We ran r²SCAN+rVV10 on RbKAuBi in P21/m and found that its formation energy is -0.49 eV per atom.
We ran DFT (r2SCAN) on Fe₄Rh₃Pt in I4/mmm and found that its largest atomic moment is 3.41 μB, its magnetisation is 0.00 T, its size of the spin polarisation at Fermi level is 0.00 % and its lead of parallel spins over the best other order is -5 meV per magnetic atom.
When Ni₁₆O₁₅(OH)₂ in P1̄ is calculated with r²SCAN+U+rVV10, the net magnetic moment is 0.00 μB per atom.
When Y₄B₃ in Pmmm is calculated with DFT (r2SCAN), the density is 4.59 g/cm³, the energy above competing phases is 29 meV/atom, the cohesive energy is 5.38 eV/atom and the states at Fermi level is 0.55 per eV per atom.